{"formula": "theta-alumina", "case": "F_{O}-H_{i}, charge +1, spin 1/2, on the O site with 3 Al at a mean 1.83 Å, about C1 symmetry, nucleus: O with 3 Al at 1.73 to 1.84 Å, 2.51 Å from the atom with the most spin", "xc": "DD-PBE0 on HSE06 geometries", "remark": "this charge is never the stable one", "isotropic hyperfine parameter a for ¹⁷O [MHz]": -38.2, "anisotropic part b of the ¹⁷O hyperfine interaction (A∥ = a_iso + 2b) [MHz]": -7.77, "¹⁷O nuclear quadrupole coupling e²Qq/h [MHz]": 3.54, "local spin population from Voronoi analysis [electrons]": 0.046}
{"formula": "monoclinic gallium oxide", "case": "Fe_{Ga}-N_{O}, charge +1, spin 5/2, on the Ga site with 6 O at a mean 2.00 Å and the O site with 3 Ga at a mean 1.87 Å, about Cs symmetry, nucleus: O with 2 Ga at 1.83 to 1.95 Å and 1 Fe at 1.94 Å, 1.94 Å from the atom with the most spin, mean of 2 alike", "xc": "DD-PBE0 on HSE06 geometries", "isotropic hyperfine parameter a for ¹⁷O [MHz]": -13.7, "anisotropic part b of the ¹⁷O hyperfine interaction (A∥ = a_iso + 2b) [MHz]": -2.09, "¹⁷O nuclear quadrupole coupling e²Qq/h [MHz]": 4.05, "local spin population from Voronoi analysis [electrons]": 0.143}
{"formula": "monoclinic HfO2", "sg": "P21/c", "case": "Ba on Hf's site next to a vacancy of O, charge -1, spin 1/2, on the O site with 3 Hf at a mean 2.08 Å, about C1 symmetry, nucleus: O with 4 Hf at 2.07 to 2.25 Å, 5.52 Å from the atom with the most spin", "xc": "hybrid DFT (HSE06)", "isotropic hyperfine parameter a for ¹⁷O [MHz]": -8.31, "anisotropic part b of the ¹⁷O hyperfine interaction (A∥ = a_iso + 2b) [MHz]": -1.36, "local spin population from Voronoi analysis [electrons]": 0.010, "atomic s spin population ρs (PAW sphere) [electrons]": 0.001, "p-orbital spin population in the atom's PAW sphere [electrons]": 0.005}
{"formula": "monoclinic zirconia", "sg": "P21/c, monoclinic", "case": "Al_{Zr}-N_{O}, charge -1, spin 1/2, on the O site with 3 Zr at a mean 2.09 Å, about C1 symmetry, nucleus: O with 4 Zr at 2.13 to 2.31 Å, 3.07 Å from the atom with the most spin", "xc": "hybrid DFT (HSE06)", "remark": "this charge is never the stable one", "isotropic hyperfine parameter a for ¹⁷O [MHz]": -4.50, "anisotropic part b of the ¹⁷O hyperfine interaction (A∥ = a_iso + 2b) [MHz]": -1.94, "¹⁷O nuclear quadrupole coupling e²Qq/h [MHz]": -0.68, "asymmetry of the EFG tensor": 0.19, "local spin population from Voronoi analysis [electrons]": 0.012, "atomic s spin population ρs (PAW sphere) [electrons]": 0.001}
{"formula": "anatase titanium dioxide", "sg": "I41/amd, tetragonal", "case": "Bi_{Ti}, charge 0, spin 1/2, about D2d symmetry, nucleus: O with 3 Ti at 1.93 to 1.95 Å, 4.83 Å from the atom with the most spin, mean of 4 alike", "xc": "hybrid DFT (HSE06)", "remark": "this charge is never the stable one", "isotropic hyperfine parameter a for ¹⁷O [MHz]": -1.14, "anisotropic part b of the ¹⁷O hyperfine interaction (A∥ = a_iso + 2b) [MHz]": -1.15, "¹⁷O nuclear quadrupole coupling e²Qq/h [MHz]": -1.53, "asymmetry of the EFG tensor": 0.28, "local spin population from Voronoi analysis [electrons]": 0.006, "p-orbital spin population in the atom's PAW sphere [electrons]": 0.005}
{"formula": "MgO (magnesium oxide)", "case": "Al_{Mg}-Ti_{Mg}, charge +1, spin 1, about C2v symmetry, nucleus: O with 5 Mg at 2.08 to 2.12 Å and 1 Ti at 2.14 Å, 2.14 Å from the atom with the most spin, mean of 2 alike", "xc": "DD-PBE0 on HSE06 geometries", "isotropic hyperfine parameter a for ¹⁷O [MHz]": 0.12, "anisotropic part b of the ¹⁷O hyperfine interaction (A∥ = a_iso + 2b) [MHz]": -1.78, "local spin population from Voronoi analysis [electrons]": 0.033}
{"formula": "alpha-quartz silica", "sg": "P3221, trigonal", "case": "Ga_{Si}-S_{O}, charge 0, spin 1/2, about C1 symmetry, nucleus: O with 2 Si at 1.62 Å, 3.35 Å from the atom with the most spin", "xc": "DD-PBE0 on HSE06 geometries", "isotropic hyperfine parameter a for ¹⁷O [MHz]": -4.99, "anisotropic part b of the ¹⁷O hyperfine interaction (A∥ = a_iso + 2b) [MHz]": -1.37, "¹⁷O nuclear quadrupole coupling e²Qq/h [MHz]": -5.42, "local spin population from Voronoi analysis [electrons]": 0.011}
{"formula": "hexagonal lanthanum oxide", "sg": "P-3m1, trigonal", "case": "F_{O}-V_{O}, charge -3, spin 1, on the O site with 6 La at a mean 2.73 Å and the O site with 4 La at a mean 2.39 Å, about C1 symmetry, nucleus: O with 4 La at 2.36 to 2.45 Å, 5.97 Å from the atom with the most spin", "xc": "hybrid DFT (HSE06)", "remark": "the ground state is unsure", "isotropic hyperfine parameter a for ¹⁷O [MHz]": -3.86, "anisotropic part b of the ¹⁷O hyperfine interaction (A∥ = a_iso + 2b) [MHz]": -0.40, "local spin population from Voronoi analysis [electrons]": 0.007, "atomic s spin population ρs (PAW sphere) [electrons]": 0.001, "p-orbital spin population in the atom's PAW sphere [electrons]": 0.003}
{"formula": "cubic indium oxide", "case": "Ga_{In}-N_{O}, charge +3, spin 1, on the In site with 6 O at a mean 2.19 Å, about C1 symmetry, nucleus: O with 1 Ga at 1.97 Å and 3 In at 2.19 to 2.24 Å, 2.99 Å from the atom with the most spin", "xc": "PBEsol on HSE06 geometries", "remark": "the ground state is unsure", "isotropic hyperfine parameter a for ¹⁷O [MHz]": -3.78, "anisotropic part b of the ¹⁷O hyperfine interaction (A∥ = a_iso + 2b) [MHz]": -2.80, "¹⁷O nuclear quadrupole coupling e²Qq/h [MHz]": -2.16, "local spin population from Voronoi analysis [electrons]": 0.035}
{"formula": "ordered Hf0.5Zr0.5O2", "sg": "Pc, monoclinic", "case": "Pt_{Hf}, polar orthorhombic phase, Hf and Zr in alternate (001) planes, charge +1, spin 1/2, about C1 symmetry, nucleus: O with 1 Pt at 1.92 Å, 1 Zr at 2.38 Å and 1 Hf at 2.43 Å, with the most spin", "xc": "hybrid DFT (HSE06)", "isotropic hyperfine parameter a for ¹⁷O [MHz]": -48.2, "anisotropic part b of the ¹⁷O hyperfine interaction (A∥ = a_iso + 2b) [MHz]": -94.5, "¹⁷O nuclear quadrupole coupling e²Qq/h [MHz]": 9.58, "asymmetry of the EFG tensor": 0.54, "local spin population from Voronoi analysis [electrons]": 0.608, "atomic s spin population ρs (PAW sphere) [electrons]": 0.010}
{"formula": "ZrSiO4 (zirconium silicate)", "sg": "I41/amd, tetragonal", "case": "Al_{Si}-H_{i}, charge -1, spin 1/2, about C1 symmetry, nucleus: O with 1 Si at 1.61 Å and 2 Zr at 2.21 to 2.22 Å, 2.22 Å from the atom with the most spin", "xc": "hybrid DFT (HSE06)", "remark": "this charge is never the stable one", "isotropic hyperfine parameter a for ¹⁷O [MHz]": 6.21, "anisotropic part b of the ¹⁷O hyperfine interaction (A∥ = a_iso + 2b) [MHz]": -1.48, "local spin population from Voronoi analysis [electrons]": 0.034, "atomic s spin population ρs (PAW sphere) [electrons]": -0.001}
{"formula": "α-quartz GeO2", "sg": "P3121", "case": "Al on Ge's site next to a vacancy of O, charge 0, spin 1/2, about C1 symmetry, nucleus: O with 2 Ge at 1.74 to 1.75 Å, 3.32 Å from the atom with the most spin", "xc": "r2SCAN on HSE06 geometries", "remark": "in a test radical the isotropic part was over 25% off the all-electron value", "isotropic hyperfine parameter a for ¹⁷O [MHz]": -8.70, "anisotropic part b of the ¹⁷O hyperfine interaction (A∥ = a_iso + 2b) [MHz]": -1.03}
{"formula": "HfSiO4 (hafnium silicate)", "sg": "I41/amd, tetragonal", "case": "Ni_{Hf}, charge -2, spin 1, about C2v symmetry, nucleus: O with 1 Si at 1.61 Å, 1 Hf at 2.06 Å and 1 Ni at 2.13 Å, 2.13 Å from the atom with the most spin, mean of 2 alike", "xc": "DD-PBE0 on HSE06 geometries", "isotropic hyperfine parameter a for ¹⁷O [MHz]": -16.2, "anisotropic part b of the ¹⁷O hyperfine interaction (A∥ = a_iso + 2b) [MHz]": -4.25, "¹⁷O nuclear quadrupole coupling e²Qq/h [MHz]": -3.26, "local spin population from Voronoi analysis [electrons]": 0.037}
{"formula": "cubic yttrium oxide", "sg": "Ia-3, cubic", "case": "Ge_{Y}-V_{O}, charge -2, spin 1/2, on the Y site with 6 O at a mean 2.28 Å, about C1 symmetry, nucleus: O with 3 Y at 2.15 to 2.23 Å, 3.29 Å from the atom with the most spin", "xc": "PBEsol on HSE06 geometries", "isotropic hyperfine parameter a for ¹⁷O [MHz]": -14.7, "anisotropic part b of the ¹⁷O hyperfine interaction (A∥ = a_iso + 2b) [MHz]": -3.95, "¹⁷O nuclear quadrupole coupling e²Qq/h [MHz]": -0.74, "local spin population from Voronoi analysis [electrons]": 0.039}
{"formula": "rutile tin dioxide", "case": "W_{Sn}, charge +1, spin 1/2, about D2h symmetry, nucleus: O with 1 W at 1.95 Å and 2 Sn at 2.15 Å, 1.95 Å from the atom with the most spin, mean of 2 alike", "xc": "hybrid DFT (HSE06)", "remark": "sensitive to the k-mesh", "isotropic hyperfine parameter a for ¹⁷O [MHz]": 2.20, "anisotropic part b of the ¹⁷O hyperfine interaction (A∥ = a_iso + 2b) [MHz]": 1.33, "¹⁷O nuclear quadrupole coupling e²Qq/h [MHz]": 3.98, "asymmetry of the EFG tensor": 0.06, "local spin population from Voronoi analysis [electrons]": -0.004, "p-orbital spin population in the atom's PAW sphere [electrons]": -0.013}
{"formula": "antiferrodistortive strontium titanate", "case": "Au_{Ti}, charge 0, spin 1/2, about C1 symmetry, nucleus: O with 1 Ti at 1.97 Å, 1 Au at 1.99 Å and 3 Sr at 2.59 to 2.91 Å, 1.99 Å from the atom with the most spin", "xc": "DD-PBE0 on HSE06 geometries", "remark": "this charge is never the stable one; some of the distortion may be the host's own", "isotropic hyperfine parameter a for ¹⁷O [MHz]": -12.4, "anisotropic part b of the ¹⁷O hyperfine interaction (A∥ = a_iso + 2b) [MHz]": -4.27, "¹⁷O nuclear quadrupole coupling e²Qq/h [MHz]": -8.30, "local spin population from Voronoi analysis [electrons]": 0.022}